Computed values

a-TiSi$_{2}$O$_{6}$, one CO2 molecule
functional: transition-state theory on r2SCAN+rVV10
remark: not checked against measurements; a learned potential made the glass; may hold only below about 10^3 Pa; for the intact gas, which may also react with the glass; uncertain by an order of magnitude or more; a real film may be far more permeable; in some cells counted from a lower form of the glass
log10 of the permeability in mol/(m s Pa) (dilute gas, 25 °C, median over 5 cells): -30.7

a-SnO$_{2}$, one Ne atom, at one cell's bottleneck, in a ring of 6 Sn and 6 O atoms, centred 1.53 Å from the nearest atom of the undisturbed glass, closest contact Ne to O 2.14 Å
functional: transition-state theory on r2SCAN+rVV10
remark: not checked against measurements; a learned potential made the glass; bonds of the glass change; uncertain by an order of magnitude or more; a real film may be far more permeable
log10 of the permeability in mol/(m s Pa) (that cell's, dilute gas, 25 °C): -56.1
log10 of the permeability in mol/(m s Pa) (that cell's, dilute gas, 200 °C): -40.5
log10 of the permeability in mol/(m s Pa) (that cell's, dilute gas, 400 °C): -32.6